Relaxed structures from a DFT study of these cases:
- atomic B on the W(100) surface; 1.2 B atoms/nm²
- subsurface interstitial B under the W(100) surface; 1.2 B atoms/nm²
- inward diffusion of B at the W(100) surface; 1.2 B atoms/nm²
- outward diffusion of B at the W(100) surface; 1.2 B atoms/nm²
- the transition state for diffusion of B into the W(100) surface; 1.2 B atoms/nm²

They can include metastable forms, forms that only their symmetry keeps from distorting, and reference structures, such as a clean host or a free molecule. Many lattices were held, and may come from another functional. Learned potentials proposed many of the starting structures, and made any amorphous part.

A slab (1 B and 56 W atoms), relaxed in rev-vdW-DF2 with the first 16 atoms held:
57
Lattice="8.9724 0 0 0 8.9724 0 0 0 23" pbc="T T F"
W 2.243 0 5.5
W 6.729 0 5.5
W 0 2.243 5.5
W 4.486 2.243 5.5
W 2.243 4.486 5.5
W 6.729 4.486 5.5
W 0 6.729 5.5
W 4.486 6.729 5.5
W 0 0 7.086
W 4.486 0 7.086
W 2.243 2.243 7.086
W 6.729 2.243 7.086
W 0 4.486 7.086
W 4.486 4.486 7.086
W 2.243 6.729 7.086
W 6.729 6.729 7.086
W 2.244 0 8.661
W 6.728 0 8.66
W 0 2.244 8.661
W 4.486 2.245 8.66
W 2.245 4.486 8.66
W 6.727 4.486 8.66
W 0 6.728 8.66
W 4.486 6.727 8.66
W -0.001 0 10.233
W 4.486 0 10.246
W 0 4.486 10.246
W 2.246 2.246 10.253
W 6.726 2.246 10.253
W 4.487 4.486 10.263
W 2.246 6.726 10.253
W 6.726 6.726 10.253
W 2.261 0 11.805
W 6.71 0 11.804
W 0 2.262 11.805
W 4.486 2.254 11.815
W 2.256 4.486 11.813
W 6.719 4.486 11.816
W 0 6.711 11.805
W 4.486 6.717 11.814
W -0.001 0 13.305
W 0.004 4.486 13.42
W 4.485 8.971 13.422
W 2.25 2.251 13.454
W 6.72 2.251 13.454
W 4.487 4.486 13.504
W 2.25 6.721 13.454
W 6.72 6.721 13.454
W 2.124 0.001 14.906
W 6.843 0.001 14.904
W 4.482 2.13 14.854
W 8.966 2.127 14.905
W 2.142 4.487 14.852
W 6.856 4.488 14.857
W 4.481 6.837 14.853
W 8.966 6.845 14.905
B 8.97 0 15.627

A slab (1 B and 56 W atoms), relaxed in rev-vdW-DF2 with the first 16 atoms held:
57
Lattice="8.9724 0 0 0 8.9724 0 0 0 23" pbc="T T F"
W 2.243 0 5.5
W 6.729 0 5.5
W 0 2.243 5.5
W 4.486 2.243 5.5
W 2.243 4.486 5.5
W 6.729 4.486 5.5
W 0 6.729 5.5
W 4.486 6.729 5.5
W 0 0 7.086
W 4.486 0 7.086
W 2.243 2.243 7.086
W 6.729 2.243 7.086
W 0 4.486 7.086
W 4.486 4.486 7.086
W 2.243 6.729 7.086
W 6.729 6.729 7.086
W 2.269 0 8.658
W 6.704 0 8.655
W 4.486 2.244 8.674
W -0.001 2.268 8.654
W 2.245 4.486 8.677
W 6.729 4.486 8.671
W -0.001 6.704 8.654
W 4.486 6.728 8.674
W 0 0 10.069
W 4.486 0 10.27
W 2.24 2.24 10.271
W 6.731 2.24 10.277
W 0.001 4.486 10.269
W 4.489 4.486 10.258
W 2.24 6.733 10.271
W 6.731 6.732 10.278
W 4.489 2.24 11.838
W 2.246 4.486 11.843
W 6.739 4.486 11.825
W 4.489 6.732 11.838
W 2.197 0 11.858
W 6.776 -0.001 11.861
W 8.958 2.198 11.851
W 8.958 6.774 11.851
B 0.002 0 12.17
W 4.503 0 13.403
W 4.526 4.487 13.42
W 8.968 4.487 13.407
W 2.195 2.228 13.497
W 6.754 2.219 13.549
W 2.194 6.744 13.497
W 6.754 6.752 13.551
W 8.965 0.001 14.236
W 4.296 2.285 14.927
W 2.474 4.484 14.94
W 6.715 4.481 14.876
W 4.295 6.691 14.926
W 2.561 0 14.997
W 6.478 -0.001 14.998
W 0.022 2.519 14.994
W 0.022 6.456 14.994

A slab (1 B and 56 W atoms), relaxed in rev-vdW-DF2 with the first 16 atoms held:
57
Lattice="8.9724 0 0 0 8.9724 0 0 0 23" pbc="T T F"
W 2.243 0 5.5
W 6.729 0 5.5
W 0 2.243 5.5
W 4.486 2.243 5.5
W 2.243 4.486 5.5
W 6.729 4.486 5.5
W 0 6.729 5.5
W 4.486 6.729 5.5
W 0 0 7.086
W 4.486 0 7.086
W 2.243 2.243 7.086
W 6.729 2.243 7.086
W 0 4.486 7.086
W 4.486 4.486 7.086
W 2.243 6.729 7.086
W 6.729 6.729 7.086
W 6.732 0 8.656
W 0.005 2.239 8.657
W 4.488 2.243 8.655
W 2.241 4.486 8.655
W 6.724 4.49 8.657
W 4.479 6.733 8.674
W 8.969 6.729 8.656
W 2.25 8.968 8.674
W 2.248 2.233 10.245
W 6.739 2.25 10.237
W 4.481 4.496 10.245
W 8.963 4.48 10.237
W 6.711 6.737 10.249
W 0.019 8.965 10.249
W 4.498 0.009 10.265
W 2.231 6.72 10.265
W 6.79 0.02 11.802
W 0 2.23 11.807
W 4.492 2.269 11.792
W 2.238 4.46 11.792
W 6.729 4.5 11.807
W 8.912 6.709 11.802
W 4.427 6.764 11.87
W 2.303 8.937 11.87
W 2.23 2.244 13.403
W 6.743 2.306 13.413
W 8.959 4.423 13.412
W 4.499 4.486 13.404
W 6.673 6.751 13.435
W 0.057 8.951 13.435
W 4.837 0.27 13.56
W 1.893 6.459 13.56
B 3.365 7.851 13.559
W 2.305 0.175 14.889
W 8.758 2.248 14.924
W 6.945 4.48 14.924
W 4.426 6.556 14.889
W 7.06 0.023 14.987
W 4.255 2.333 14.969
W 2.473 4.397 14.969
W 8.643 6.706 14.987

A slab (1 B and 56 W atoms), relaxed in rev-vdW-DF2 with the first 16 atoms held:
57
Lattice="8.9724 0 0 0 8.9724 0 0 0 23" pbc="T T F"
W 2.243 0 5.5
W 6.729 0 5.5
W 0 2.243 5.5
W 4.486 2.243 5.5
W 2.243 4.486 5.5
W 6.729 4.486 5.5
W 0 6.729 5.5
W 4.486 6.729 5.5
W 0 0 7.086
W 4.486 0 7.086
W 2.243 2.243 7.086
W 6.729 2.243 7.086
W 0 4.486 7.086
W 4.486 4.486 7.086
W 2.243 6.729 7.086
W 6.729 6.729 7.086
W 2.242 0.001 8.667
W 6.732 0.001 8.664
W 0 2.24 8.662
W 4.486 2.243 8.664
W 2.245 4.487 8.663
W 6.732 4.488 8.654
W 0.001 6.728 8.658
W 4.487 6.734 8.657
W 4.487 0.002 10.237
W 6.732 2.243 10.246
W 4.486 4.492 10.243
W 2.24 2.235 10.255
W 8.967 4.481 10.252
W 2.241 6.737 10.259
W 6.734 6.735 10.256
W 0.005 8.971 10.262
W 6.741 0.006 11.82
W 0.017 2.24 11.835
W 4.472 2.224 11.816
W 2.215 4.499 11.789
W 6.756 4.498 11.78
W 0.019 6.703 11.814
W 4.48 6.753 11.808
W 2.24 8.963 11.83
W 4.458 4.486 13.314
W 6.724 2.297 13.393
W 0.022 8.915 13.439
W 4.479 8.967 13.378
W 2.237 2.303 13.488
W 8.954 4.494 13.491
W 2.259 6.703 13.537
W 6.731 6.708 13.454
B 2.191 4.489 14.155
W 8.902 6.706 14.844
W 2.34 0.198 14.915
W 6.701 0.239 14.917
W 8.875 1.986 14.896
W 6.549 4.485 14.901
W 4.576 1.993 14.994
W 4.609 6.905 14.965
W 3.805 4.51 15.671

A slab (1 B and 56 W atoms), relaxed in rev-vdW-DF2 with the first 16 atoms held:
57
Lattice="8.9724 0 0 0 8.9724 0 0 0 23" pbc="T T F"
W 2.243 0 5.5
W 6.729 0 5.5
W 0 2.243 5.5
W 4.486 2.243 5.5
W 2.243 4.486 5.5
W 6.729 4.486 5.5
W 0 6.729 5.5
W 4.486 6.729 5.5
W 0 0 7.086
W 4.486 0 7.086
W 2.243 2.243 7.086
W 6.729 2.243 7.086
W 0 4.486 7.086
W 4.486 4.486 7.086
W 2.243 6.729 7.086
W 6.729 6.729 7.086
W 4.43 2.252 8.637
W 6.72 4.541 8.637
W 0.009 6.675 8.637
W 2.3 8.964 8.637
W 6.746 0.016 8.686
W 8.956 2.227 8.686
W 2.231 4.473 8.671
W 4.498 6.743 8.671
W 4.498 0.013 10.275
B 7.851 1.122 10.259
W 2.232 2.23 10.275
W 6.452 2.513 10.279
W 4.445 4.53 10.275
W 8.959 4.479 10.276
W 2.284 6.685 10.275
W 6.743 6.736 10.276
W 0.277 8.702 10.279
W 6.77 0.017 11.845
W 8.932 2.226 11.845
W 4.405 2.253 11.902
W 2.241 4.47 11.867
W 6.735 4.549 11.901
W 4.488 6.746 11.867
W 8.967 6.667 11.901
W 2.324 8.963 11.902
W 4.543 0.004 13.486
W 2.186 2.239 13.486
W 6.671 2.265 13.46
W 0.038 4.475 13.485
W 4.509 4.502 13.474
W 2.22 6.713 13.474
W 6.691 6.74 13.485
W 0.058 8.95 13.46
W 6.99 0.013 14.924
W 8.711 2.23 14.923
W 4.226 2.26 14.951
W 2.491 4.483 14.958
W 6.976 4.489 14.952
W 4.238 6.733 14.958
W 8.725 6.727 14.952
W 2.503 8.956 14.951

A slab (1 B and 56 W atoms), relaxed in rev-vdW-DF2 with the first 16 atoms held:
57
Lattice="8.9724 0 0 0 8.9724 0 0 0 23" pbc="T T F"
W 2.243 0 5.5
W 6.729 0 5.5
W 0 2.243 5.5
W 4.486 2.243 5.5
W 2.243 4.486 5.5
W 6.729 4.486 5.5
W 0 6.729 5.5
W 4.486 6.729 5.5
W 0 0 7.086
W 4.486 0 7.086
W 2.243 2.243 7.086
W 6.729 2.243 7.086
W 0 4.486 7.086
W 4.486 4.486 7.086
W 2.243 6.729 7.086
W 6.729 6.729 7.086
W 6.676 0.01 8.636
W 8.96 2.299 8.635
W 2.255 4.43 8.635
W 4.539 6.719 8.636
W 4.471 2.229 8.671
W 6.744 4.5 8.671
W 0.016 6.747 8.69
W 2.227 8.955 8.69
W 8.704 0.277 10.275
W 2.228 2.233 10.273
W 6.683 2.286 10.277
W 4.533 4.443 10.277
W 0.015 4.496 10.273
W 2.512 6.452 10.275
W 6.734 6.746 10.276
B 1.122 7.851 10.272
W 4.482 8.956 10.276
W -0.001 6.754 11.837
W 2.244 8.948 11.837
W 6.679 0.015 11.902
W 4.453 2.223 11.868
W 8.942 2.313 11.899
W 2.273 4.416 11.899
W 6.762 4.506 11.868
W 4.536 6.714 11.902
W 0.024 0.017 13.45
W 2.195 2.224 13.48
W 6.675 2.26 13.479
W 0.048 4.506 13.48
W 4.541 4.47 13.479
W 2.219 6.713 13.45
W 6.703 6.738 13.487
W 4.513 8.963 13.487
W 4.224 2.216 14.949
W 8.71 2.254 14.949
W 2.506 4.475 14.949
W 6.991 4.513 14.949
W 8.756 6.764 14.928
W 2.46 8.938 14.928
W 6.999 0.017 14.958
W 4.217 6.712 14.958

A slab (1 B and 56 W atoms), relaxed in rev-vdW-DF2 with the first 16 atoms held:
57
Lattice="8.9724 0 0 0 8.9724 0 0 0 23" pbc="T T F"
W 2.243 0 5.5
W 6.729 0 5.5
W 0 2.243 5.5
W 4.486 2.243 5.5
W 2.243 4.486 5.5
W 6.729 4.486 5.5
W 0 6.729 5.5
W 4.486 6.729 5.5
W 0 0 7.086
W 4.486 0 7.086
W 2.243 2.243 7.086
W 6.729 2.243 7.086
W 0 4.486 7.086
W 4.486 4.486 7.086
W 2.243 6.729 7.086
W 6.729 6.729 7.086
W 2.239 0.008 8.656
W 4.476 2.246 8.654
W 8.954 2.231 8.67
W 2.262 4.498 8.67
W 6.739 4.483 8.654
W 0.004 6.722 8.656
W 4.495 6.741 8.659
W 6.721 8.961 8.659
W 6.67 2.231 10.23
W 4.545 4.499 10.23
W 2.255 6.779 10.238
W 8.961 8.922 10.238
W 4.472 0.015 10.261
W 2.223 2.255 10.268
W 0.02 4.474 10.268
W 6.744 6.715 10.261
W 2.236 0.01 11.849
W 4.456 2.265 11.846
B 1.122 3.365 11.794
W 6.76 4.464 11.846
W 0.007 6.719 11.849
W 4.514 6.773 11.847
W 6.702 8.929 11.846
W 8.676 1.983 11.895
W 2.539 4.746 11.896
W 2.191 2.284 13.428
W 0.052 4.445 13.428
W 4.501 0.01 13.45
W 6.597 2.209 13.518
W 4.619 4.52 13.518
W 6.715 6.719 13.45
W 2.215 6.804 13.516
W 0.028 8.897 13.516
W 8.682 2.156 14.933
W 2.534 4.574 14.933
W 2.491 0.096 14.959
W 4.195 2.263 14.956
W 7.021 4.466 14.956
W 8.724 6.633 14.958
W 4.275 6.787 14.957
W 6.94 8.915 14.957

A slab (1 B and 56 W atoms), relaxed in rev-vdW-DF2 with the first 16 atoms held:
57
Lattice="8.9724 0 0 0 8.9724 0 0 0 23" pbc="T T F"
W 2.243 0 5.5
W 6.729 0 5.5
W 0 2.243 5.5
W 4.486 2.243 5.5
W 2.243 4.486 5.5
W 6.729 4.486 5.5
W 0 6.729 5.5
W 4.486 6.729 5.5
W 0 0 7.086
W 4.486 0 7.086
W 2.243 2.243 7.086
W 6.729 2.243 7.086
W 0 4.486 7.086
W 4.486 4.486 7.086
W 2.243 6.729 7.086
W 6.729 6.729 7.086
W 2.243 0 8.662
W 6.733 0 8.664
W 0 2.243 8.664
W 4.486 2.242 8.658
W 2.247 4.486 8.662
W 6.732 4.486 8.655
W 0 6.73 8.664
W 4.487 6.73 8.658
W 4.487 0 10.235
W 6.736 2.241 10.246
W 4.483 4.486 10.243
W 6.736 6.731 10.246
W 0.009 0 10.257
W 2.238 2.235 10.263
W -0.001 4.486 10.256
W 2.238 6.737 10.262
W 2.24 0 11.818
W 6.752 0 11.818
W 4.46 2.218 11.805
W 0.022 2.251 11.846
W 2.234 4.486 11.795
W 6.754 4.486 11.777
W 0.022 6.722 11.846
W 4.46 6.754 11.805
W 4.489 4.486 13.335
W 0.054 0 13.425
W 4.466 0 13.388
W 6.684 2.268 13.38
W 6.685 6.704 13.38
W 2.266 2.28 13.541
W 0.008 4.486 13.484
W 2.266 6.692 13.54
B 2.198 4.486 14.148
W 8.642 2.161 14.928
W 6.761 4.486 14.901
W 8.643 6.813 14.928
W 2.34 8.97 14.883
W 6.898 8.97 14.909
W 4.59 2.028 14.97
W 4.591 6.946 14.971
W 3.778 4.487 15.645

A slab (1 B and 56 W atoms), relaxed in rev-vdW-DF2 with the first 16 atoms held:
57
Lattice="8.9724 0 0 0 8.9724 0 0 0 23" pbc="T T F"
W 2.243 0 5.5
W 6.729 0 5.5
W 0 2.243 5.5
W 4.486 2.243 5.5
W 2.243 4.486 5.5
W 6.729 4.486 5.5
W 0 6.729 5.5
W 4.486 6.729 5.5
W 0 0 7.086
W 4.486 0 7.086
W 2.243 2.243 7.086
W 6.729 2.243 7.086
W 0 4.486 7.086
W 4.486 4.486 7.086
W 2.243 6.729 7.086
W 6.729 6.729 7.086
W 2.243 0.001 8.664
W 0.001 2.242 8.658
W 4.485 2.242 8.658
W 2.243 4.485 8.662
W 6.729 4.483 8.657
W 0.001 6.729 8.661
W 4.485 6.729 8.66
W 6.729 8.97 8.667
W 2.243 6.729 10.231
W 6.729 6.729 10.243
W 0.005 0.002 10.258
W 4.481 0.002 10.258
W 2.243 2.239 10.263
W 6.729 2.246 10.256
W 0.001 4.482 10.25
W 4.485 4.482 10.251
W 2.243 0.015 11.818
W 6.729 0.03 11.803
W 4.491 2.224 11.817
W 8.968 2.224 11.818
W 2.243 4.469 11.818
W 6.729 4.456 11.782
W 0.018 6.737 11.811
W 4.468 6.736 11.81
W 2.243 6.748 13.35
W 6.729 6.759 13.317
W 4.514 4.479 13.428
W 8.944 4.48 13.426
W 4.515 0.002 13.515
W 8.942 0.002 13.514
W 2.244 2.222 13.473
W 6.73 2.258 13.491
B 6.728 0.039 14.179
W 0.059 2.314 14.844
W 4.437 2.312 14.842
W 2.238 4.636 14.903
W 6.729 4.687 14.905
W 2.236 8.824 14.887
W 0.241 6.586 15.009
W 4.247 6.581 15.009
W 6.726 7.372 15.682

A slab (1 B and 56 W atoms), relaxed in rev-vdW-DF2 with the first 16 atoms held:
57
Lattice="8.9724 0 0 0 8.9724 0 0 0 23" pbc="T T F"
W 2.243 0 5.5
W 6.729 0 5.5
W 0 2.243 5.5
W 4.486 2.243 5.5
W 2.243 4.486 5.5
W 6.729 4.486 5.5
W 0 6.729 5.5
W 4.486 6.729 5.5
W 0 0 7.086
W 4.486 0 7.086
W 2.243 2.243 7.086
W 6.729 2.243 7.086
W 0 4.486 7.086
W 4.486 4.486 7.086
W 2.243 6.729 7.086
W 6.729 6.729 7.086
W 6.729 4.486 8.534
W 2.248 0 8.676
W 6.721 0 8.688
W 4.488 2.237 8.677
W 8.966 2.236 8.667
W 2.24 4.486 8.661
W 4.488 6.735 8.677
W 8.966 6.736 8.667
W 8.968 0 10.242
W 0.007 4.486 10.233
W 4.495 4.486 10.207
W 4.492 0 10.279
W 2.252 2.243 10.265
W 6.713 2.304 10.315
W 2.252 6.73 10.265
W 6.713 6.668 10.315
B 6.809 4.486 10.724
W 2.235 0 11.844
W 6.721 0 11.839
W 0.042 2.213 11.822
W 2.218 4.487 11.825
W 0.043 6.76 11.823
W 4.449 2.234 11.936
W 4.449 6.739 11.936
W 5.765 4.487 12.625
W 8.836 4.487 13.347
W 0.038 0 13.443
W 6.888 2.161 13.448
W 6.889 6.812 13.448
W 4.445 0 13.495
W 2.215 2.252 13.523
W 2.215 6.722 13.524
W 3.648 4.486 14.147
W 2.144 0.003 14.915
W 6.562 0.001 14.933
W 4.845 2.275 14.911
W 4.846 6.695 14.91
W 0.082 2.128 14.96
W 6.532 4.484 15.015
W 0.082 6.847 14.961
W 1.311 4.486 15.334

A slab (1 B and 56 W atoms), relaxed in rev-vdW-DF2 with the first 16 atoms held:
57
Lattice="8.9724 0 0 0 8.9724 0 0 0 23" pbc="T T F"
W 2.243 0 5.5
W 6.729 0 5.5
W 0 2.243 5.5
W 4.486 2.243 5.5
W 2.243 4.486 5.5
W 6.729 4.486 5.5
W 0 6.729 5.5
W 4.486 6.729 5.5
W 0 0 7.086
W 4.486 0 7.086
W 2.243 2.243 7.086
W 6.729 2.243 7.086
W 0 4.486 7.086
W 4.486 4.486 7.086
W 2.243 6.729 7.086
W 6.729 6.729 7.086
W 6.733 4.486 8.38
W 2.242 0 8.693
W 6.732 0 8.688
W 4.483 2.24 8.686
W 8.971 2.241 8.687
W 2.243 4.486 8.684
W 4.483 6.732 8.685
W 8.971 6.731 8.687
W 4.494 0 10.295
W 8.962 0 10.289
W 2.24 2.25 10.289
W 6.724 2.268 10.316
W 4.514 4.486 10.307
W 8.947 4.486 10.313
W 2.24 6.722 10.289
W 6.724 6.704 10.316
B 6.729 4.486 10.376
W 2.252 0 11.862
W 6.738 0 11.905
W 4.471 2.244 11.908
W 8.95 2.242 11.913
W 2.269 4.486 11.883
W 4.471 6.728 11.908
W 8.95 6.73 11.913
W 6.768 4.486 12.365
W 0.039 0 13.482
W 4.498 0 13.488
W 2.207 2.235 13.48
W 2.207 6.737 13.48
W 6.67 2.179 13.594
W 0.148 4.486 13.572
W 4.457 4.486 13.567
W 6.671 6.793 13.594
W 2.46 0 14.964
W 7.027 0 15.037
W 4.192 2.21 15.009
W 8.76 2.206 15.016
W 2.442 4.487 15.006
W 4.192 6.762 15.009
W 8.76 6.766 15.016
W 7.116 4.485 15.075
